Computed values

| compound | space group | theory | result |
|---|---|---|---|
| Ba2Fe2OS2F2 | I4/mmm | DFT (r2SCAN) | electronic DOS in a window of about ±0.4 eV centered on the Fermi energy 0.257 states/eV per atom; spin polarization near the Fermi level -90.52 %; max. atomic spin moment ms 3.463 Bohr magnetons |
| RbCd4P2As | No. 166 | hybrid DFT (HSE06) | calculated largest Eg near the Fermi energy 0.610 eV; calculated electronic gap between occupied and empty levels 0.610 eV |